a shorted capacitor of wurtzite Al0.67Sc0.33N (0001) between Pd(001) electrodes, 8 cation planes thick, ordered alloy with zigzag chains of the rarer cation, fcc Pd strained to fit the film, abrupt single-domain model
functional: r2SCAN+rVV10
remark: not checked against measurements
mean out-of-plane polar cation–anion off-centring in the bulk material: 0.50 Å

capacitor stack at 0 V (film: wurtzite Al<sub>0.86</sub>Sc<sub>0.14</sub>N (0001), both electrodes: N-terminated WN (0001)), 8 cation planes thick, ordered alloy with zigzag chains of the rarer cation, NiAs-type WN strained to fit the film, abrupt single-domain model
functional: r2SCAN+rVV10
remark: not checked against measurements
mean out-of-plane polar cation–anion off-centring in the bulk material: 0.56 Å

ferroelectric Pca2_1 Hf<sub>0.5</sub>Zr<sub>0.5</sub>O<sub>2</sub>(001) film sandwiched between O-terminated RuO<sub>2</sub>(100) electrodes under short-circuit conditions, 8 cation planes thick, ordered alloy, rutile RuO2 strained to fit the film, abrupt single-domain model, polarization counted from cubic fluorite, with 1 O removed for each outermost cation at its top interface, polarized toward the top interface
functional: r2SCAN+rVV10
remark: not checked against measurements
mean out-of-plane polar cation–anion off-centring in the bulk material: 0.29 Å

a shorted capacitor of polar (Pca21) Hf0.5Zr0.5O2 (001) on Ti-ended TiN(111) and under Ta-ended TaN(111), 8 cation planes thick, ordered alloy, rock-salt TiN and rock-salt TaN strained to fit the film, abrupt single-domain model, polarization counted from cubic fluorite, polarized away from the top interface
functional: r2SCAN+rVV10
remark: not checked against measurements; the film became distorted at an interface
mean out-of-plane polar cation–anion off-centring in the bulk material: 0.29 Å

zero-bias junction of w-Al<sub>0.86</sub>Sc<sub>0.14</sub>N(0001) with N-terminated VN(111) on both sides, 8 cation planes thick, ordered alloy with zigzag chains of the rarer cation, rock-salt VN strained to fit the film, abrupt single-domain model
functional: r2SCAN+rVV10
remark: not checked against measurements
mean out-of-plane polar cation–anion off-centring in the bulk material: 0.56 Å